Zn3F7 in Pmmm by PBEsol => volume 13 Å³/atom
orthorhombic BaOHF in #44 by DD-r2SCANH with spin-orbit coupling => lowest direct band-to-band transition energy minus band gap in DD-r2SCANH 0.55 eV